First-principles data

Within r²SCAN, the Mg–Be complex (Mg_Ga–Be_i) in GaN (charge +1, Cs symmetry, local vibrational mode: the 7th highest of 8, mostly of atoms other than the defect's Be, in a phonon gap) is found to have a fraction of the mode's kinetic energy on a Mg atom 2.26 Å from the defect's Be atom of 0.29, a largest single-atom fractional contribution to the kinetic energy of the mode among 5 nearby gallium atoms of 0.10, a squared amplitude of the normalised mass-weighted eigenvector on a nearby Ga atom (2nd largest value among 5 such atoms) of 0.08, a fractional contribution of a nearby gallium atom to the kinetic energy of the mode (3rd highest of 5 such contributions) of 0.08, a mode kinetic energy fraction on the 4th-largest contributor of 5 nearby Ga atoms of 0.07 and a mode kinetic energy fraction on the 5th-largest contributor of 5 nearby Ga atoms of 0.07.